DFT results

| compound | system | method | remark | result |
|---|---|---|---|---|
| amorphous-phase InGaZnO4 | O atom (bonded to 3 In and 1 Zn at 1.94 to 2.27 Å), pristine structure from quench run 3 | HSE06 on r2SCAN geometries | such values missed their lab check; a learned potential made the glass; the sign means little, as η is near 1 | ¹⁷O NMR quadrupolar coupling parameter C_Q -1.91 MHz |
| SiO2(0001) α-quartz slab, initially clean with siloxane termination, following replacement of oxygen by fluorine (7.0 O nm⁻², 2 F for each) | in-plane supercell area: 1.44 nm2 | r2SCAN+rVV10 | a rebuilt layer, which a real surface needn't reach; from a provisional projection | average ICOHP of the intact Si–O back bonds before surface modification (lifted surface Si bonded to 3 added F) -9.26 eV; mean post-modification ICOHP of the unbroken back bonds to oxygen for a lifted surface silicon atom bonded to 3 of the added fluorine atoms -9.34 eV |